DFT results

Neutral krypton at an interstitial site (Kr_i) in NaZnP (P63/mmc) (24-atom supercell, referenced to the pure elements) was studied in DFT-PBEsol, where its formation energy E_f equals 2.69 eV.

Within r2SCAN+D3(BJ)-ATM+SOC, the neutral cesium vacancy (V_Cs) in Cs2BiF6 (P-3m1) (27-atom supercell, referenced to the pure elements) (remark: doubtful: it includes the strain energy of another functional's geometry) is found to have a formation energy E_f of 5.16 eV.

Within DFT (LDA), a neutral Ge-on-Te antisite in a sheet of GeTe (36-atom cell, Ge-rich) (remark: doubtful: it includes the strain energy of another functional's geometry) is found to have a formation energy E_f of 1.39 eV.

Within DFT-r2SCAN, neutral nickel on the molybdenum site (Ni_Mo) (next to 6 Mo, 4 Ni and 2 W) in ordered W1.5Mo1.5Ni (P4mm) (32-atom supercell, referenced to the pure elements) is found to have a formation energy E_f of -0.18 eV.

The neutral oxygen vacancy (V_O) (next to 1 Fe) in Sr2FeO3F (I4mm) (28-atom supercell, referenced to the pure elements) was studied in DFT-PBEsol (remark: doubtful), where its formation energy E_f equals 4.71 eV.

The neutral chlorine vacancy (V_Cl) in Rb2GeCl4Br2 (I4/mmm) (36-atom supercell, referenced to the pure elements) was studied in DFT-r2SCAN, where its formation energy E_f equals 1.84 eV.

Within DFT-HSE06, neutral hafnium on the tungsten site (Hf_W) (site 1 of 6) in ordered Hf0.5Ti0.5W7 (Cmmm) (32-atom supercell, referenced to the pure elements) (remark: doubtful: it includes the strain energy of another functional's geometry) is found to have a formation energy E_f of 0.85 eV.

Within DFT-HSE06, a neutral Rh vacancy (4-fold site) in Rh5PdSe8 (I-4m2) (28-atom cell, from the pure elements) (remark: doubtful: it includes the strain energy of another functional's geometry) is found to have a formation energy E_f of 0.94 eV.